Computed values

Within r²SCAN, Ta₁₀NbV (C2/m) is found to have an average bond length from Nb to its 8 closest atoms of 2.836 Å and an average bond length from V to its 8 closest atoms of 2.806 Å.